Calculated properties

| crystal | case | functional | remark | result |
|---|---|---|---|---|
| Si(111), with one F on each top Si atom | etch step (*Si)3SiF + HF(g) → (*Si)2SiF2 + *SiH (HF breaking the Si-Si back bond), 1.15 nm² cell | r²SCAN+rVV10 | - | length of the new Si-F bond in the product 1.60 Å; length of the new Si-H bond in the product 1.50 Å |
| a-SiO₂ with a free-OH surface coverage of 1.4 groups/nm² | etch step (*O)3Si(OH) + HF(g) → (*O)2SiF(OH) + *OH (HF breaking the Si-O back bond), at the Si that starts bonded to O at 1.62, O at 1.63, O at 1.65 and O at 1.66 Å, whose 1.66 Å bond breaks, 1.45 nm² cell | r²SCAN+rVV10 | one patch of a glass that a learned potential made; one site of one small amorphous model; the surface is metastable, as it has a lower form | length of the new Si-F bond in the product 1.60 Å; length of the new O-H bond in the product 0.96 Å |
| β-Si3N4(0001) with 6.0 NH2 and 6.0 NH per nm² | etch step (*N)2(*NH)Si(SH) + HF(g) → (*N)2(*NH)SiF + H2S(g) (HF replacing SH), 1.50 nm² cell | r²SCAN+rVV10 | - | length of the new Si-F bond in the product 1.61 Å |